DFT results

[r²SCAN on r²SCAN+rVV10 geometries] adsorbate-free Mo(110), surface Mo atom (bonded to 10 Mo, and to 2 C of the adsorbate; 0.2 Å above the adsorbate-free surface's top heavy atom) beside intact adsorbed HfCp(NMe2)3, coverage 0.89 × 10¹⁴ cm⁻² (remark: partly dissociated, with a bond stretched by over 18%): Bader charge of Mo (ground state) = 0.22 e, Bader charge of Mo (with the core hole, counting its charge) = -0.21 e
[r2SCAN meta-GGA] monoclinic HfO2(010) between Mo(110) electrodes, Mo atom (bonded to 1 O at 2.23 Å, 9 Mo at 2.65 to 3.32 Å and 1 Al at 2.71 Å; bonded to the added Al; in the electrode's outer plane) at Al on Mo's site (in the electrode's outer plane) in a stack (remark: one small model of the interface): Bader charge of Mo (ground state) = -0.18 e